cubic ordered Hf<sub>0.5</sub>Ti<sub>0.5</sub>Al<sub>2</sub> (F-43m), Vac<sub>Ti</sub><sup>0</sup> center, 48-atom supercell, referenced to the pure elements; DFT (r2SCAN); energy of formation: 2.88 eV
Sr2Ir4ZnSn3 (P-4m2), neutral Sn vacancy (4-fold site), 30-atom cell, from the pure elements; AM05 (remark: doubtful: it includes the strain energy of another functional's geometry); energy of formation: 2.92 eV
Y2CuGa (Fm-3m); DFT (PBEsol); formation energy: -0.43 eV per atom
tetragonal InAg<sub>2</sub>Au (P4/mmm), Ne<sub>i</sub><sup>0</sup> center, supercell size: 32 atoms; r2SCAN+D3(BJ); density of states within about 0.4 eV of the Fermi energy: 0.289 states/eV per atom
antiperovskite PbYb<sub>3</sub>O, Sc<sub>Yb</sub> center, 4.17% Sc-doped; DFT (r2SCAN) (remark: doubtful: the average over energy may be far from the value at the Fermi level itself, and can even change the other way); density of states within about 0.4 eV of the Fermi energy: 4.726 states/eV per atom
orthorhombic SnZrSSe<sub>3</sub> (Pmn2<sub>1</sub>), atomically thin sheet, 2 layers thick; r2SCAN+D3(BJ) (remark: doubtful); electron affinity χ: 6.09 eV
monoclinic CdAg<sub>4</sub>Ge<sub>2</sub>S<sub>7</sub> (Cc), Ga<sub>Ge</sub> center (site 1 of 2), 1/4 substitution; DFT (r2SCAN); lattice constant a: 17.60 Å; lattice parameter b: 6.816 Å; c lattice constant: 10.60 Å; ⟨d<sub>NN</sub>⟩ (dopant site, 4-fold coordination): 2.283 Å; per-atom volume change ΔV/V<sub>0</sub>: -0.041 %
Cs3As2Cl9 (P-3m1), neutral Cs vacancy (site 2 of 2), 28-atom cell, from the pure elements; PET-OMat-S (machine-learned potential); energy of formation: 4.06 eV
trigonal CoV<sub>2</sub>BaO<sub>8</sub> (P-3), (11-20) surface, film thickness 7.7 Å; hybrid DFT (HSE06); net magnetic moment μ: 0.19 μB/atom
GaAl2As3 (Cmc21); hybrid DFT (HSE06); theoretical E<sub>g</sub> (direct): 2.123 eV
cubic InPtSr (P2<sub>1</sub>3), (001) surface, film thickness 14.0 Å; hybrid DFT (HSE06); WF: 3.54 eV
tetragonal Ni<sub>2</sub>Pt<sub>5</sub>Co<sub>2</sub>Fe (P4/mmm); DFT (PBEsol); lattice constant a: 2.672 Å; c lattice constant: 18.22 Å; ρ: 16.17 g/cc; nearest-neighbor distance averaged over all atoms: 2.614 Å; shortest interatomic distance: 2.602 Å
rhombohedral SnSb<sub>2</sub>Te<sub>4</sub> (R-3m), Pt<sub>Sn</sub> center, 1/4 substitution; DFT (r2SCAN) (remark: doubtful: the moment doesn't fit the electron count, so bands are partly filled on this k-mesh); net magnetic moment of the simulation cell (spin only): 1.105 μB; largest on-site spin moment: 0.253 μB
orthorhombic HgTl<sub>2</sub>Se<sub>2</sub> (Pbam), (010) surface, film thickness 11.4 Å; DFT (PBEsol); specific surface energy: 0.28 J/m^2
monoclinic Ga<sub>2</sub>In<sub>4</sub>PAs<sub>5</sub> (Pm); hybrid DFT (HSE06); theoretical largest energy gap near the Fermi level: 0.722 eV; theoretical E<sub>LUMO</sub> − E<sub>HOMO</sub>: 0.722 eV
tetragonal Ru<sub>3</sub>MnNbTa (I4/mmm); MS-PBEl (remark: doubtful: it includes the strain energy of another functional's geometry); E<sub>mix</sub> (ref. Ta<sub>2</sub>MnRu<sub>3</sub> and Nb<sub>2</sub>MnRu<sub>3</sub>, both P4/mmm): -0.724 meV/atom
tetragonal Pd<sub>2</sub>Ta<sub>3</sub> (I4/mmm); EAM (force field); Hill shear modulus: 50.52 GPa; aggregate Young's modulus Y (VRH): 138.0 GPa; elastic constant C<sub>11</sub>: 206.7 GPa; elastic constant C<sub>12</sub>: 156.0 GPa; elastic constant C<sub>13</sub>: 155.5 GPa; elastic constant C<sub>33</sub>: 196.6 GPa
monoclinic In<sub>7</sub>P<sub>2</sub>As<sub>3</sub>Sb<sub>2</sub> (Cm), Fe<sub>In</sub> center (site 1 of 7), 1/21 substitution; DFT (PBEsol) (remark: doubtful: the moment doesn't fit the electron count, so bands are partly filled on this k-mesh); theoretical E<sub>LUMO</sub> − E<sub>HOMO</sub>: 0.000 eV
InGaAs2 (P-4m2), (100) surface, 14.5 Å film; r2SCAN+D3(BJ)-ATM; ionization energy: 5.00 eV
tetragonal In<sub>2</sub>AuBaGe (I4mm); AM05; density of states within about 0.4 eV of the Fermi energy: 0.360 states/eV per atom
rhombohedral InTi<sub>2</sub>N (R3m), (11-20) surface, film thickness 7.6 Å; r2SCAN+SOC; WF: 3.50 eV
Cs2PbF6 (P-3m1), neutral Pb interstitial, 27-atom cell; DFT (LDA); theoretical largest energy gap near the Fermi level: 2.718 eV; theoretical E<sub>LUMO</sub> − E<sub>HOMO</sub>: 1.077 eV
tetragonal Au<sub>7</sub>InGe<sub>2</sub> (I4/mmm), (100) surface, film thickness 8.7 Å; hybrid DFT (HSE06); theoretical electronic band gap: 0.00 eV
trigonal BiSF (P3m1), atomically thin sheet, 3 layers thick; r2SCAN+D3(BJ) (remark: doubtful); thickness between the outermost atoms: 12.06 Å; average interlayer spacing: 4.788 Å
orthorhombic strontium digermanide; hybrid DFT (HSE06); theoretical largest energy gap near the Fermi level: 0.648 eV; theoretical E<sub>LUMO</sub> − E<sub>HOMO</sub>: 0.648 eV
Ti5Sn3O (P63/mcm), neutral Sn-on-Ti antisite (8-fold site), 36-atom cell, from the pure elements; r2SCAN+D3(BJ)-ATM (remark: doubtful: it includes the strain energy of another functional's geometry); energy of formation: 2.69 eV
trigonal Rh<sub>3</sub>MnSc<sub>2</sub> (P-3m1), (11-20) surface, film thickness 8.8 Å; hybrid DFT (HSE06) (remark: doubtful: it includes the strain energy of another functional's geometry); specific surface energy: 1.91 J/m^2
tetragonal Cu<sub>4</sub>YP<sub>2</sub> (P4<sub>2</sub>/mnm), (001) surface, film thickness 9.4 Å; DFT (r2SCAN); WF: 3.95 eV
triclinic V<sub>2</sub>NiSe<sub>4</sub> (P-1); BEEF-vdW (remark: doubtful: the average over energy may be far from the value at the Fermi level itself, and can even change the other way); density of states within about 0.4 eV of the Fermi energy: 0.790 states/eV per atom
trigonal PdScP (P31m), Pt<sub>Pd</sub> center, 1/9 substitution; DFT (LDA) (remark: doubtful: it includes the strain energy of another functional's geometry); energy of substitution: -0.01 eV
InB4P5 (Cm); hybrid DFT (HSE06); density of states within about 0.4 eV of the Fermi energy: 0.021 states/eV per atom
HfZr4Zn5 (P4/mmm); DFT (PBEsol); formation energy: -0.28 eV per atom